RPBE on r2SCAN geometries predicts that phosphorus in place of an ruthenium atom in amorphous Ru50Ti50 (mean over sites) (remark: the same calculation in r2SCAN missed its lab check; a learned potential made the glass; sites were chosen for an easy hop of the host's atom) has a ΔE_a vs Ru self-diffusion, vacancy hop (barrier difference − binding) of -0.32 eV.